Calculated properties

GGA-PBEsol predicts that In4Ga2N3As3 (space group P3m1, No. 156) has an elastic Debye temperature θ_D of 260.1 K.
GGA-PBEsol gives Be2AuGaSe4 (space group I-42m, No. 121) an elastic Debye temperature θ_D of 276.0 K.
GGA-PBEsol gives ScZnPO (space group R-3m, No. 166) an elastic Debye temperature θ_D of 491.9 K.
PET-OMat-S (machine-learned potential) gives FeGa2 (space group Pmmm) an elastic Debye temperature θ_D of 392.1 K.
GFN1-xTB (tight binding) gives TiGe3C4 (space group P3m1, No. 156) an elastic Debye temperature θ_D of 562.4 K.
GGA-PBEsol predicts that ReIr5 (space group Cmmm, No. 65) has an elastic Debye temperature θ_D of 449.2 K.
GGA-PBEsol predicts that ordered Mg0.4Hg0.2Zn0.4Te (space group R3m, No. 160) has an elastic Debye temperature θ_D of 177.6 K.
PET-OMat-S (machine-learned potential) gives GaAl3N3P (space group Amm2) an elastic Debye temperature θ_D of 655.4 K.